Calculated properties

We ran r2SCAN on Sc4B2N3 in P-3m1 and found that its cell volume per atom is 10.9 Å^3/atom.

We ran r2SCAN on hexagonal As1 Pt2 in P-62m and found that its cell volume per atom is 16.2 Å^3/atom.